First-principles data

Crystal & Space group & System & Functional & Remark & Specific surface energy [J/m^2] \\
\hline
SrO & Pm-3m & (211) surface & r2SCAN meta-GGA & perhaps lowered by a distortion & 0.5 \\